Simulation summary

[r2SCAN ΔSCF on r2SCAN+rVV10 geometries] bare (0001)-oriented β-Si3N4 surface, Hf atom (in C9H24HfN3; bonded to 3 N, H and 2 C, and to N of the surface) of the adsorbed product of the step Hf(NEtMe)4 → Hf(NEtMe)3* + NEtMe*, coverage 0.67 per nm² (remark: not checked against measurements; the surface is metastable, as it has a lower form; the product may have lower forms; less sure for a transition metal in a compound): initial-state part of the Hf 4f7/2 shift (relative to Hf bonded to 4 N in gaseous Hf(NEtMe)4) = 3.72 eV